[r²SCAN] B2 AlIr: a = 2.996 Å; vs experimental value: a = 2.988 Å (B2, Ir-rich, nominal 49 at.% Al, ingot alloy, XRD)
[PBE] Cs2CO3 (P21/c, no. 14): a = 6.258 Å, lattice constant b = 10.595 Å, cell parameter along the c axis = 8.265 Å, unit cell parameter beta = 93.40 °